compound  symmetry  method  formation energy [eV atom⁻¹]
InGa2Al2P5  R3m  PET-OMat-S+D3(BJ) (machine-learned potential)  -0.41